Calculated properties

Formula, Space group, Method, Mean longitudinal polar phonon [meV]
AgIn₃P₂Te₂, "P4̄m2, tetragonal", r²SCAN+rVV10 and r²SCAN, 31
corundum-type In₂S₃, -, r2SCAN meta-GGA, 35
InSb₂S₄Cl, "C2/m, monoclinic", r²SCAN+rVV10 and r²SCAN, 26
InI, "Cmcm, orthorhombic", r²SCAN+rVV10 and r²SCAN, 13
SeS, "C2, monoclinic", r²SCAN+rVV10 and r²SCAN, 21
ZnGa₂Te₂Se₂, "C2, monoclinic", r²SCAN+rVV10 and r²SCAN, 27
Zn8Se7S, F-43m, r2SCAN meta-GGA, 32
Ca3MgS4, P4/mmm, r2SCAN meta-GGA, 29
Ru2AsP3, Pm, r2SCAN meta-GGA, 44
ZnIn₂Te₂Se₂, "C2, monoclinic", r²SCAN+rVV10 and r²SCAN, 23
PbZrO3, Pba2, r2SCAN meta-GGA, 47
Lu3TaO7, C2221, r2SCAN meta-GGA, 70
Ba₂Ca₂BiSbO, "I4mm, tetragonal", r²SCAN+rVV10 and r²SCAN, 23
TlNdS₂, "R3̄m, rhombohedral", r²SCAN+rVV10 and r²SCAN, 29
Sc₃Al₃C₂O₅, "P6₃/mmc, hexagonal", r2SCAN meta-GGA, 79
ordered BeTe₀.₅Se₀.₅, "P4̄m2, tetragonal", r2SCAN meta-GGA, 64
HfS₂, "P2₁/m, monoclinic", r2SCAN meta-GGA, 39
Ag4HfTe4, I-42m, r²SCAN+rVV10 and r²SCAN, 17
Ag₂BiAlS₄, "Pmn2₁, orthorhombic", r2SCAN meta-GGA, 30
ordered ZrSe₁.₅S₁.₅, "Pm, monoclinic", r²SCAN+rVV10 and r²SCAN, 31
CsTbS₂, "P6₃/mmc, hexagonal", r²SCAN+rVV10 and r²SCAN, 33
RhGeS, P21, r2SCAN meta-GGA, 28
CaMgSe₂, "R3̄m, rhombohedral", r2SCAN meta-GGA, 36
La₂Zr₂O₅Se₂, "I4/mmm, tetragonal", r2SCAN meta-GGA, 58